Within r²SCAN, a Ga atom (with a share of the trapped electrons; neighbours O at 1.84, 1.84, 1.86 and 1.89 Å; nearest metal Ga at 2.70 Å; 2.25 Å from the defect) at an O vacancy (charge 0; the missing O was bonded to 1 In, 1 Ga and 2 Zn; nearest metals In at 1.9 Å, Zn at 2.0 Å, Zn at 2.2 Å, Ga at 2.3 Å and Zn at 3.6 Å) in amorphous InGaZnO4 of low density (5.53 g/cm³) (remark: not checked against measurements; a learned potential made the glass; with the core hole its sign may differ) is found to have an initial-state contribution to the Ga 1s binding energy shift from the average over Ga atoms in the defect-free film of 0.08 eV and a defect-induced initial-state shift in the Ga 1s binding energy of the same atom of 0.00 eV. Within r²SCAN, a Ga atom (neighbours O at 1.84, 1.84 and 1.84 Å; H at 1.65 Å; nearest metal Zn at 3.09 Å; 1.65 Å from the defect) at an O vacancy holding one H (charge -1; as H on metal; the missing O was bonded to 2 Ga and 1 Zn; nearest metals Ga at 1.8 Å, Zn at 1.9 Å, Ga at 2.7 Å, Ga at 3.1 Å and Ga at 3.4 Å) in amorphous In-Ga-Zn oxide (In:Ga:Zn = 1:1:4) (remark: not checked against measurements; a learned potential made the glass; it may ionize in a larger cell; metals trap two of the electrons, and in HSE06 such forms are almost never as stable as charge +1; without the cell's charged background, about 0.2 eV higher per unit of positive charge; with the core hole its sign may differ) is found to have an initial-state contribution to the Ga 1s binding energy shift from the average over Ga atoms in the defect-free film of 0.04 eV and a defect-induced initial-state shift in the Ga 1s binding energy of the same atom of 0.31 eV.